Computed values

According to HSE06, a complex of the S vacancy and a Nb atom occupying a Mo lattice site in 2H-MoS2 has a (-1/0) acceptor level above the valence band of 0.02 eV, a (-1/0) acceptor level below the conduction band of 1.42 eV, a (-2/-1) double acceptor level above the valence band of 1.32 eV and a (-2/-1) double acceptor level below the conduction band of 0.11 eV.
According to r2SCAN, the neutral In vacancy in Pt3In2 (P63/mmc, No. 194) (Wyck. 2b, frac. coords. 0 0 0.25, In-rich environment) has a defect formation energy of 2.90 eV.
At the r2SCAN with HSE06 band edges level, a Mg atom occupying a Hf lattice site in ferroelectric orthorhombic HfO2 (in the growth limit that most favours this defect) (remark: further charges may be stable) shows a defect formation enthalpy with the Fermi energy at midgap of -0.39 eV.
According to r2SCAN, a (100)-oriented Mn11Pd21 surface (P4/mmm, No. 123) (MnPd7-terminated, with Mn4Pd4 beneath) has a workfunction of 4.71 eV.